Computed values

the Pt₂AuZn₃(110) surface (P4/mmm) (thickness t = 8.0 Å) was studied in BEEF-vdW, where its computed band gap equals 0.00 eV.